Al3P2As(11-20) (space group No. 156) (9.8 Å thick layer) was studied in SevenNet-l3i5 (machine-learned potential), where its surface energy equals 0.8 J/m².
Within DFT-LDA, α-molybdenum diboride(10-11) (space group No. 191) (6.1 Å thick layer) (remark: doubtful: it includes the strain energy of another functional's geometry) is found to have a surface energy of 1.7 J/m².
Within optB86b-vdW, the (001) surface of rock-salt LuBi (space group Fm-3m) (15.3 Å film) (remark: doubtful: it includes the strain energy of another functional's geometry) is found to have a surface energy of 0.7 J/m².
Within PBE+D3(BJ), rock-salt indium arsenide(0 0 1) (space group No. 225) (11.5 Å thick layer) (remark: doubtful: it includes the strain energy of another functional's geometry) is found to have a surface energy of 0.5 J/m². As measured, InAs (F-43m) has a surface energy of 0.43 J/m² (single crystal, (110) face, indentation).
Within RPBE, cadmium telluride(1 1 0) (7.0 Å thick layer) (remark: doubtful: it includes the strain energy of another functional's geometry) is found to have a surface energy of 0.1 J/m².
The (010) surface of CoPtGeSi (space group Pmc21) (6.0 Å film) was studied in r2SCAN+rVV10 (remark: doubtful: it includes the strain energy of another functional's geometry), where its surface energy equals 2.2 J/m².
GaIn2N3(1 0 0) (space group No. 36) (15.6 Å thick layer) was studied in PET-OMat-S (machine-learned potential), where its surface energy equals 1.4 J/m².
Within PW91, rutile titanium dioxide(1 1 0) (space group No. 136) (12.9 Å thick layer) (remark: doubtful: it includes the strain energy of another functional's geometry) is found to have a surface energy of 0.4 J/m². Measurements on TiO2 (rutile, P42/mnm) find a mean surface energy of 2.2 J/m² (calorimetry).
TaSiC2(11-20) (space group No. 160) (9.6 Å thick layer) was studied in rev-vdW-DF2 (remark: doubtful: it includes the strain energy of another functional's geometry), where its surface energy equals 2.1 J/m².
Within PET-OMat-S (machine-learned potential), the (010) surface of Ga4AlAs5 (space group Cm) (8.0 Å film) is found to have a surface energy of 0.6 J/m².
Within GGA-PBE, Au2Ti(0 0 1) (space group No. 139) (12.7 Å thick layer) (remark: doubtful) is found to have a surface energy of 1.7 J/m².
Within GGA-PBE, CoFeB2(0 1 0) (space group No. 11) (6.0 Å thick layer) is found to have a surface energy of 3.0 J/m².
Within RPBE, the (100) surface of In2SeS (space group Pmn21) (4.0 Å film) (remark: doubtful: it includes the strain energy of another functional's geometry) is found to have a surface energy of -0.1 J/m².
Within DFT-LDA, TiSi3C4(11-20) (space group No. 156) (4.7 Å thick layer) (remark: doubtful: it includes the strain energy of another functional's geometry) is found to have a surface energy of 2.7 J/m².
Within r²SCAN, the (111) surface of Ca3Sr (space group Pm-3m) (9.7 Å film) is found to have a surface energy of 0.5 J/m².
The (010) surface of MgZnO2 (space group Pmc21) (16.8 Å film) was studied in optB86b-vdW (remark: doubtful: it includes the strain energy of another functional's geometry), where its surface energy equals 1.5 J/m².